[r2SCAN+rVV10] hydroxylated (101) face of α-cristobalite (SiO2) bearing 4.9 Q³ silanols per nm², etch step (*O)2SiF2 + COF2(g) → (*O)SiF3 + *OCOF (COF2 breaking the Si-O back bond; once the site has reacted with 1 HF), 1.63 nm² cell: shift in the cell's outward dipole moment in the adsorbed-product state, referenced to the surface before the step = 0.12 e Å
[ωB97M-V/C-PCM//B3LYP-D4] Si–N bond-breaking reaction between NH2O⁻ and a cluster mimicking silicon nitride (Si(OH)3-N(SiH3)2) under aqueous conditions, 3 further explicit waters, etchant at 1 mol/L, associative path (remark: this method missed its lab check; ωB97M-V's Si-N barriers are far below those from measured etch rates): Δ‡G at 25 °C (greatest increase from the reactants or any preceding local minimum) = 74.7 kJ/mol, base-10 logarithm of the per-bond Eyring rate in s⁻¹ at 25 °C and an etchant concentration of 1 mol L⁻¹ = -0.3
[ωB97X-D3(BJ)] gaseous CoClBr2⁻, quartet, anion of: dibromochlorocobalt: E_ZPE = 0.068 eV
[ωB97M-V//r2SCAN+rVV10] Mo(NtBu)2(NMe2)2 adsorbed on Si(100)-(2×1), with one H on each dimer atom, coverage 0.42 per nm², intact (remark: not checked against measurements): energy of adsorption, negative when adsorption is favorable = -0.84 eV